{"formula": "4H-carborundum", "case": "Ga atom occupying a C lattice site (Ga_{C}), 4H, on C(h), q = 0, 2S = 1, n_def = 1 × 10^20 cm^-3", "xc": "r2SCAN + T-matrix and Boltzmann transport", "remark": "this method missed its lab check; leaves out scattering by the defect's spin or reorientation; rough, as its electronic state depends on the k-points", "mean phonon-defect scattering rate τ⁻¹ at a frequency of 2 THz [ns⁻¹]": 2.4, "mean phonon-defect scattering rate τ⁻¹ at a frequency of 3 THz [ns⁻¹]": 22, "mean phonon-defect scattering rate τ⁻¹ at a frequency of 4 THz [ns⁻¹]": 270, "mean phonon-defect scattering rate τ⁻¹ at a frequency of 6 THz [ns⁻¹]": 230, "mean phonon-defect scattering rate τ⁻¹ at a frequency of 8 THz [ns⁻¹]": 200, "mean phonon-defect scattering rate τ⁻¹ at a frequency of 12 THz [ns⁻¹]": 140}
{"formula": "zinc monoxide (ZnO)", "case": "Br atom occupying an O lattice site (Br_{O}), net charge +1 per defect, number density 1 x 10^20/cm^3, scattering by free charge carriers excluded", "xc": "PBEsol (partly with r2SCAN force constants) + T-matrix and Boltzmann transport", "remark": "the same calculation in r2SCAN missed its lab check on dopants that give free carriers; the defect's scattering is probably a little low", "mean phonon-defect scattering rate τ⁻¹ at a frequency of 1.5 THz [ns⁻¹]": 10, "mean phonon-defect scattering rate τ⁻¹ at a frequency of 2 THz [ns⁻¹]": 110, "mean phonon-defect scattering rate τ⁻¹ at a frequency of 3 THz [ns⁻¹]": 57, "mean phonon-defect scattering rate τ⁻¹ at a frequency of 4 THz [ns⁻¹]": 49}
{"formula": "IGZO (ZnInGaO4)", "sg": "R3m, #160", "case": "P atom occupying a Ga lattice site (P_{Ga}), ordered approximant, net defect charge +2 e, 1×10²⁶ defects/m³, e-ph scattering omitted", "xc": "HSE06 (partly with r2SCAN force constants) + T-matrix and Boltzmann transport", "remark": "the same calculation in r2SCAN missed its lab check on dopants that give free carriers; the defect's scattering is probably a little low; the real, disordered material conducts heat much less well", "mean phonon-defect scattering rate τ⁻¹ at a frequency of 0.5 THz [ns⁻¹]": 0.020}
{"formula": "bixbyite diindium trioxide", "sg": "Ia-3, #206", "case": "Ni interstitial (Ni_{i}), 1 × 10^20 defects per cm^3, each with charge +2 and 2 unpaired electrons, no phonon scattering by free carriers", "xc": "PBEsol (partly with r2SCAN force constants) + T-matrix and Boltzmann transport", "remark": "the same calculation in r2SCAN missed its lab check on dopants that give free carriers; the defect's scattering is probably a little low; leaves out scattering by the defect's spin or reorientation", "mean phonon-defect scattering rate τ⁻¹ at a frequency of 0.5 THz [ns⁻¹]": 0.056, "mean phonon-defect scattering rate τ⁻¹ at a frequency of 1 THz [ns⁻¹]": 1.0, "mean phonon-defect scattering rate τ⁻¹ at a frequency of 1.5 THz [ns⁻¹]": 6.6, "mean phonon-defect scattering rate τ⁻¹ at a frequency of 2 THz [ns⁻¹]": 32, "mean phonon-defect scattering rate τ⁻¹ at a frequency of 3 THz [ns⁻¹]": 110, "mean phonon-defect scattering rate τ⁻¹ at a frequency of 4 THz [ns⁻¹]": 100}